Formula  Space group  Case  Functional  Work function Φ [eV]
(110) orthorhombic Cu₂HgSiSe₂Te₂ surface  Fmm2  thickness t = 14.8 Å  DFT-r2SCAN  5.43